DFT results

Formula & Space group & System & Theory & Remark & Ideal shear strength τ_max (first peak of true stress vs. strain) [GPa] & Theoretical shear strength normalised by the shear modulus \\
\hline
AlN (aluminum nitride) & P63mc & wurtzite, (10-10)[-12-10] shear, all other stress components relaxed & r²SCAN & this method missed its lab check & 19.9 & 0.146 \\
Si (silicon) & Fd-3m & fully relaxed (110)[1-10] shear deformation & r²SCAN & this method missed its lab check & 10.5 & 0.197 \\